Calculated properties

## Co9 Si4 Sm1 (I4/mcm)
r²SCAN results
theoretical density: 7.74 g cm⁻³
energy relative to competing phases: -2 meV/atom
density of states at the Fermi energy: 0.35 per eV per atom
observed: density 7.553 g/cm³ (Ce2Ni17Si9 type, powder, X-ray density, X-ray Rietveld refinement)

## Mn1 O6 Se2 (P2_1/c)
r²SCAN results
theoretical density: 4.08 g cm⁻³
energy relative to competing phases: -55 meV/atom
cohesive energy per atom: 4.01 eV atom⁻¹

## S3 Sc1 Y2 (P-3m1)
r2SCAN+rVV10 results
theoretical density: 4.46 g cm⁻³
energy relative to competing phases: 17 meV/atom
cohesive energy per atom: 5.92 eV atom⁻¹
density of states at the Fermi energy: 0.47 per eV per atom

## TiMnFe4 (P3m1)
r²SCAN results
theoretical density: 7.10 g cm⁻³
energy relative to competing phases: 105 meV/atom
cohesive energy per atom: 4.44 eV atom⁻¹
density of states at the Fermi energy: 0.85 per eV per atom

## wolframite-type ScNbO4 (P2/c)
r²SCAN results
theoretical density: 4.80 g cm⁻³
energy relative to competing phases: -54 meV/atom
cohesive energy per atom: 7.00 eV atom⁻¹

## La1 N4 P1 Zn2 (I-42m)
rev-vdW-DF2 results
theoretical density: 6.18 g cm⁻³
energy relative to competing phases: -62 meV/atom

## Pb1 Sn1 Te2 (R-3m)
r2SCAN+rVV10 results
theoretical density: 7.28 g cm⁻³
energy relative to competing phases: 5 meV/atom
cohesive energy per atom: 3.25 eV atom⁻¹

## Na1 Sr3 (Pm-3m)
r²SCAN results
theoretical density: 2.26 g cm⁻³
energy relative to competing phases: 53 meV/atom
cohesive energy per atom: 1.57 eV atom⁻¹
density of states at the Fermi energy: 0.95 per eV per atom

## As1 Au1 S1 (P2_1/m)
rev-vdW-DF2 results
theoretical density: 7.37 g cm⁻³
energy relative to competing phases: 104 meV/atom

## Li4 Ni3 O16 Sb2 Ti3 (C2)
r2SCAN+U results
theoretical density: 4.63 g cm⁻³
energy relative to competing phases: 14 meV/atom

## Cu2 Hf1 (I4/mmm)
r²SCAN results
theoretical density: 11.40 g cm⁻³
energy relative to competing phases: 60 meV/atom
cohesive energy per atom: 4.84 eV atom⁻¹
density of states at the Fermi energy: 0.47 per eV per atom

## YPt3Si (P4mm)
revTPSS results
theoretical density: 13.41 g cm⁻³
density of states at the Fermi energy: 0.43 per eV per atom

## YNi2Si2 (I4/mmm)
r2SCAN+rVV10 results
theoretical density: 5.94 g cm⁻³
energy relative to competing phases: -59 meV/atom
cohesive energy per atom: 5.64 eV atom⁻¹
density of states at the Fermi energy: 0.60 per eV per atom

## Dy2O2(SO4) (C2/c)
r2SCAN+rVV10 results
theoretical density: 7.23 g cm⁻³
energy relative to competing phases: -86 meV/atom

## orthorhombic PtSi
r²SCAN results
theoretical density: 12.29 g cm⁻³
energy relative to competing phases: -33 meV/atom
cohesive energy per atom: 5.85 eV atom⁻¹
density of states at the Fermi energy: 0.22 per eV per atom
observed: density 12.4 g/cm³ (MnP type)

## ordered IrSn0.5Si0.5 (Pmmn)
r²SCAN results
theoretical density: 13.15 g cm⁻³
energy relative to competing phases: 2 meV/atom
cohesive energy per atom: 6.08 eV atom⁻¹
density of states at the Fermi energy: 0.25 per eV per atom

## As4 Ca3 Ge2 (P2_1/c)
r2SCAN+rVV10 results
theoretical density: 4.30 g cm⁻³
energy relative to competing phases: -46 meV/atom
cohesive energy per atom: 3.94 eV atom⁻¹

## Pr3SbTe2 (Immm)
GGA-PBEsol results
theoretical density: 6.97 g cm⁻³
energy relative to competing phases: -2 meV/atom
density of states at the Fermi energy: 0.49 per eV per atom

## ordered GaSb0.125As0.875 (F-43m)
r2SCAN+rVV10 results
theoretical density: 5.38 g cm⁻³
energy relative to competing phases: 19 meV/atom
cohesive energy per atom: 3.42 eV atom⁻¹

## C4 Nb4 Ta1 (I4/m)
r²SCAN results
theoretical density: 9.02 g cm⁻³
energy relative to competing phases: 42 meV/atom
cohesive energy per atom: 7.79 eV atom⁻¹
density of states at the Fermi energy: 0.34 per eV per atom

## Cl6 Rb2 Se1 (Fm-3m)
r²SCAN results
theoretical density: 3.00 g cm⁻³
energy relative to competing phases: -90 meV/atom
cohesive energy per atom: 2.64 eV atom⁻¹
observed: density 3.07 g/cm³ (cubic I1_1)

## Co4 Mn1 Nb1 (F-43m)
r²SCAN results
theoretical density: 8.57 g cm⁻³
energy relative to competing phases: 21 meV/atom
cohesive energy per atom: 4.89 eV atom⁻¹
density of states at the Fermi energy: 0.86 per eV per atom

## cubic perovskite SrCoO3 (Pm-3m)
r²SCAN results
theoretical density: 5.88 g cm⁻³
energy relative to competing phases: 95 meV/atom
cohesive energy per atom: 4.95 eV atom⁻¹
density of states at the Fermi energy: 0.52 per eV per atom
observed: density 5.605 g/cm³ (perovskite, from unit-cell volume)

## Ba2 Cu2 Na3 (R-3m)
rev-vdW-DF2 results
theoretical density: 2.93 g cm⁻³
energy relative to competing phases: 33 meV/atom
density of states at the Fermi energy: 0.66 per eV per atom